{"formula": "reaction AlH(acac)* → Al(acac)* + H* on Al/Cu-terminated θ-CuAl2(101)", "case": "acac: acetylacetonate", "xc": "harmonic transition-state theory on RPBE//rev-vdW-DF2", "decadic logarithm of the forward rate coefficient in s⁻¹ at 200 °C": 12.9, "decadic logarithm of the forward rate coefficient in s⁻¹ at 300 °C": 13.1, "decadic logarithm of the forward rate coefficient in s⁻¹ at 400 °C": 13.1, "log10(k_rev/s⁻¹) at 300 °C, per site at unit coverages": 13.0}
{"formula": "a-InGaZnO (In:Ga:Zn = 1:3:6)", "case": "O atom (bonded to 2 In and 2 Zn; 2.52 Å from the defect) at an O vacancy holding two H (charge 0; as two H on metals; the missing O was bonded to 1 Ga and 3 Zn; nearest metals Ga at 1.6 Å, Zn at 2.1 Å, Zn at 2.2 Å, Zn at 2.7 Å and Zn at 3.4 Å)", "xc": "LAK on r2SCAN geometries", "remark": "such values missed their lab check; a learned potential made the glass", "nuclear quadrupole coupling constant C_Q of ¹⁷O [MHz]": -1.72}
{"formula": "reaction Rh(CH2CHCHCH2)(Cp)* → Rh(CH2CHCHCH)(Cp)* + H* on Rh(111) precovered with 5.7 NH per nm²", "case": "supercell area of 1.57 nm²", "xc": "RPBE//rev-vdW-DF2", "remark": "an adsorbate's ring lies on the surface, and has nearly left its metal; an adsorbed state may be short-lived; the reactant is unbound in this method, so this means little", "forward barrier Ea,fwd, referenced to the adsorbed reactant [eV]": 1.05}
{"formula": "cubic BAs", "sg": "F-43m", "case": "As on B's site, net spin 1 μB at charge +1 and 0 μB at charge 0", "xc": "HISS", "remark": "such barriers missed their lab check, and real ones can be far lower", "Marcus electron-capture barrier, q = +1 [eV]": 0.93}
{"formula": "oxygen vacancy with incorporated fluorine near the interface between amorphous HfO2 and the amorphous Al2O3 beneath it", "case": "distance from interface 1 into the amorphous Al2O3: 5.0 Å", "xc": "r²SCAN", "remark": "one site in one model; shallow levels aren't counted", "stable charge q between the valence and conduction band edges of a-HfO2 [e]": 1}
{"formula": "the gas-phase insertion HfI4 + GeH2 → Hf(GeH2I)I3", "xc": "ωB97X-D3(BJ)", "remark": "the bond is only partly broken in the product", "ΔrS(298 K, 1 bar) [J/(mol K)]": -143.4, "ZPE correction to ΔH_rxn [kJ mol⁻¹]": 12.5}
{"formula": "a-InGaZnO (In:Ga:Zn = 1:3:2)", "case": "O atom (bonded to 3 Ga at 1.83 to 2.00 Å), non-defective cell, melt-quench realization 6", "xc": "LAK on r2SCAN geometries", "remark": "such values missed their lab check; a learned potential made the glass", "nuclear quadrupole coupling constant C_Q of ¹⁷O [MHz]": 3.49}
{"formula": "Si(CH3)(NH2)2-NHSiH3 + NH4⁺/F⁻ (aqueous Si–N cleavage, SiCN cluster model)", "case": "3 additional explicit water molecules, 1 M preassociated etchant, alternative associative pathway, not the lowest path found", "xc": "ωB97M-V/SMD//B3LYP-D4", "remark": "this method missed its lab check; ωB97M-V's Si-N barriers are far below those from measured etch rates", "Gibbs free energy barrier at 25 °C (largest rise from the reactants or any preceding minimum) [kJ mol⁻¹]": 81.5}
{"formula": "gaseous Mo(OAc)3", "case": "name: tris(acetato)molybdenum", "xc": "binary-encounter-Bethe (BEB) theory on G0W0 levels//ωB97X-D3(BJ)", "remark": "not checked against measurements", "total electron ionization cross section at 10 eV [Å²]": 0.330, "total electron ionization cross section at 12 eV [Å²]": 0.959, "total electron ionization cross section at 15 eV [Å²]": 3.23, "total electron ionization cross section at 20 eV [Å²]": 8.88, "total electron ionization cross section at 30 eV [Å²]": 17.8, "total electron ionization cross section at 50 eV [Å²]": 26.1}
{"formula": "TiN(111), with a full layer of NH in the places of the next N", "case": "O atom (bonded to O, and to Ti of the surface; one of 2 alike) of intact adsorbed O2, coverage 1.08 per nm²", "xc": "RPBE ΔSCF on r2SCAN+rVV10 geometries", "remark": "its lab check passed, but had no case like this; an idealized termination; a bond of the surface opens", "EB(O 1s) (EF = 0, calibrated to one experimental line) [eV]": 531.00}
{"formula": "gas-phase oxidative addition Mo(EtCp)2 + SiH4 → MoH(EtCp)2(SiH3)", "xc": "PBE0-D3(BJ)//ωB97X-D3(BJ)", "remark": "the same calculation in ωB97M-V missed its lab check on activation energies; part of the path wasn't followed, so the barrier may be higher", "transition-state enthalpy at 298 K relative to the separated reactants, triplet path [kJ mol⁻¹]": 30.9}
{"formula": "4H-silicon carbide", "case": "beryllium–scandium defect pair (BeSi–ScSi), 4H polytype, charge -2, spin 1/2, on the hexagonal site of Si and the quasi-cubic site of Si, about Cs symmetry, nucleus: C with 2 Si at 1.83 Å, 1 Be at 1.88 Å and 1 Sc at 2.11 Å, with the most spin", "xc": "HSE", "principal ¹³C hyperfine coupling constant of smallest magnitude [MHz]": 15.5, "A(¹³C) principal value (second largest in magnitude) [MHz]": 16.2, "¹³C hyperfine tensor eigenvalue with the largest absolute value [MHz]": 186, "core polarisation term of the ¹³C isotropic HFCC [MHz]": -64.8}
{"formula": "α-cristobalite SiO2(101) surface with 4.9 single silanols/nm²", "case": "etch step (*O)SiF3 + ClF3(g) → *OClF2 + SiF4(g) (ClF3 breaking the last Si-O back bond; once the site has reacted with 2 HF), cell area 1.63 nm²", "xc": "r2SCAN+rVV10", "remark": "the saddle covers only a later part of the step; charges from the smooth valence density", "Bader charge on the reacting Si in the TS [e]": 3.31, "Bader charge on the reacting O in the TS [e]": -1.39, "Bader charge on the reacting Cl in the TS [e]": 1.27, "Bader charge on the reacting F in the TS [e]": -0.76}
{"formula": "aqueous cleavage of the Hf-O bond of Hf(OH)3-OZr(OH)3 (a cluster model of doped or mixed HfO2) by water", "case": "pure-water hydrolysis, 3 explicit water molecules added", "xc": "ωB97M-V/SMD//B3LYP-D4", "remark": "this method missed its lab check; the metal has fewer neighbors than in many solids, so may react far more easily than its film; the metal may hold too few waters; ωB97M-V's barriers on metals are below measured ones; forms with a further bridge, which can be much lower, were left out", "Gibbs free energy barrier at 25 °C (largest rise from the reactants or any preceding minimum) [kJ mol⁻¹]": 54.8, "log10 of the Eyring rate constant per bond (s⁻¹) in pure water at 25 °C": 3.2}
{"formula": "the reaction Si(CH3)2* → SiCH3* + CH3* on Al/Cu-terminated η2-CuAl(001) (axes b < c < a)", "xc": "harmonic transition-state theory on optB88-vdW//rev-vdW-DF2", "remark": "the same calculation in rev-vdW-DF2 missed its lab check on barriers", "decadic logarithm of the forward rate coefficient in s⁻¹ at 200 °C": 3.4, "decadic logarithm of the forward rate coefficient in s⁻¹ at 300 °C": 5.0, "decadic logarithm of the forward rate coefficient in s⁻¹ at 400 °C": 6.1, "log10(k_rev/s⁻¹) at 300 °C, per site at unit coverages": 1.2}
{"formula": "bare monoclinic ZrO2(-111)", "case": "surface O atom (bonded to 2 Zr, and to Si of the adsorbate; 0.1 Å above the adsorbate-free surface's top heavy atom) beside reacted SiBr4 (split into Br3Si (on O and Zr) and Br (on Zr)), coverage 0.75 per nm²", "xc": "r2SCAN+rVV10", "remark": "other products may be lower", "smallest bond length d(O–Zr) [Å]": 2.23, "longest O-Zr bond distance [Å]": 2.29, "d(O–Si_ads) [Å]": 1.59}
{"formula": "TaF5* → TaF4* + F* on Si-terminated TaSi2(10-12) with 15.7 F nm⁻² preadsorbed", "case": "supercell area of 1.53 nm²", "xc": "r2SCAN+rVV10//rev-vdW-DF2", "remark": "the same calculation in rev-vdW-DF2 missed its lab check on clean surfaces' barriers; the layer has a lower arrangement that the search missed; the surface itself rearranges; counts from the reactant's rearranged layer; the search may have missed a lower arrangement of the layer; may include a further rebuilding of the surface; any barrier to entering the layer is left out", "saddle-point energy with respect to the gaseous reactant [eV]": -0.36}
{"formula": "Al2O3 on Ge(001)", "case": "Ge dangling bond (backed by three Ge) with N in place of the Ge (charge -2; 1.2 Å into the Ge from the interface; nearest its centre are N at 0.0 Å, Ge at 1.9 Å and Ge at 1.9 Å) in a stack", "xc": "PBEsol on HSE06 geometries", "remark": "atoms' shifts narrowly missed their lab check; one small model of the interface", "initial-state contribution to the defect-induced Ge 2p binding-energy shift ΔEB of an individual atom 1.9 Å from the defect center (algebraically lower of 2 distinct shifts at that distance) [eV]": -0.14, "change in Ge 2p binding energy on introducing the defect (initial-state model, 2-atom average for the higher-valued of 2 kinds of site 1.9 Å from the defect centre) [eV]": -0.06, "defect-induced initial-state O 1s CLS of a single atom at 3.1 Å from the centre of the defect [eV]": 0.12, "mean initial-state Ge 2p core-electron binding energy shift (ΔCEBE) induced by the defect on 2 atoms lying 3.3 Å from its centre [eV]": -0.29, "defect-induced initial-state O 1s CLS of a single atom at 3.4 Å from the centre of the defect [eV]": -0.21, "defect-induced initial-state Ge 2p CLS of a single atom at 3.5 Å from the centre of the defect [eV]": -0.21}
{"formula": "titanium monosilicide", "sg": "Pnma, No. 62", "case": "titanium-site tungsten (WTi), chemical-potential range limited by precipitation of the pure elements or by vacancies forming spontaneously, without other compounds as competing phases", "xc": "RPBE on r2SCAN geometries", "remark": "not checked against measurements", "solution energy of W under Ti-rich conditions, relative to bulk W [eV]": 1.46, "solution energy of W under Si-rich conditions, relative to bulk W [eV]": -0.02}
{"formula": "ordered Hf0.5Zr0.5O2", "sg": "Pc, No. 7", "case": "hafnium-site rhodium (RhHf), spin magnetic moments of 1 and 0 μB in charge states -2 and -3, respectively, metastable in charge state -2", "xc": "HISS", "remark": "the host also self-traps holes; such values missed their lab check", "emission FWHM at 0 K for hole capture in charge state -3 [eV]": 0.52}
{"formula": "surface reaction CH3CHCH2_ads → CH3CHCH_ads + H_ads on C54-type TiSi2(131) terminated by both Si and Ti atoms (axis convention a < b < c)", "xc": "optB88-vdW//rev-vdW-DF2", "remark": "the same calculation in rev-vdW-DF2 missed its lab check", "forward barrier Ea,fwd, referenced to the adsorbed reactant [eV]": 0.90, "saddle-point energy with respect to the gaseous reactant [eV]": -0.37}
{"formula": "bixbyite In2O3", "sg": "Ia-3", "case": "Ga on In's site next to interstitial F, in its lowest form at each charge", "xc": "HSE", "remark": "the supercell may bias an open shell's anisotropy; not checked against measurements", "(0/-1) charge transition level above the VBM at -1.5% hydrostatic volume change [eV]": 1.165, "(0/-1) charge transition level above the VBM at +1.5% hydrostatic volume change [eV]": 1.204, "thermodynamic transition level 0/-1 above the valence band edge for -2% biaxial strain on (001), in the most stable defect orientation [eV]": 1.163, "thermodynamic transition level 0/-1 above the valence band edge for +2% biaxial strain on (001), in the most stable defect orientation [eV]": 1.234, "ε(0/-1) − E_VBM for the lowest-energy orientation under [110] uniaxial stress at -1% strain [eV]": 1.184, "ε(0/-1) − E_VBM for the lowest-energy orientation under [110] uniaxial stress at +1% strain [eV]": 1.208}
{"formula": "CH3CH2I coadsorbed with EtCp on Mo(110) (EtCp preadsorbed at 2.3 nm⁻²)", "case": "supercell area of 1.75 nm²", "xc": "RPBE//rev-vdW-DF2", "remark": "the same calculation in rev-vdW-DF2 missed its lab check on clean surfaces", "E_ads (negative if bound) [eV]": 0.54}
{"formula": "clean strained Si(001)-(2×1), ε∥ = +1.5%", "case": "reaction Sn (adatom) + Si (top layer) → Sn (top layer) + Si (adatom) (an adatom's exchange into the top layer), 2.44 nm² supercell", "xc": "RPBE//r2SCAN+rVV10", "remark": "not checked against measurements; a higher saddle may lie on the way; its electronic state is in doubt", "forward reaction barrier, Ea,fwd [eV]": 1.14, "activation energy of the reverse reaction [eV]": 0.91}